Simulation summary

crystal; method; remark; result
Mo((CH3)3CN)2(N(CH3)2) adsorbed on Mo/N-terminated β-Mo2N(001); rev-vdW-DF2; "this method missed its lab check; the program warned about an electronic state"; formation energy (against Mo(s), CH4(g), NH3(g) and H2(g)) 4.14 eV
CH3CC on the Si-terminated (111) surface of CoSi2; optB88-vdW//rev-vdW-DF2; the same calculation in rev-vdW-DF2 missed its lab check; formation energy (against CH4(g) and H2(g)) 3.64 eV